DFT results

Crystal & Symmetry & System & Functional & Remark & ⁹¹Zr isotropic hyperfine coupling constant [MHz] \\
\hline
monoclinic ZrO2 & P21/c & vacancy of O next to a vacancy of O, charge +1, spin 1/2, on the O site with 4 Zr at a mean 2.21 Å and the O site with 3 Zr at a mean 2.09 Å, about C1 symmetry, nucleus: Zr with 7 O at 2.05 to 2.28 Å, 6.3 Å from the atom with the most spin & r2SCAN on HSE06 geometries & hardly checked against measurements for such a metal; much of the isotropic part may be the PAW potential's error; the isotropic part is numerically unsure by about 3 MHz; the orbital term is left out, and may be large; the isotropic part lacks core polarization; in a test radical the isotropic part was over 25% off the all-electron value & -5.96 \\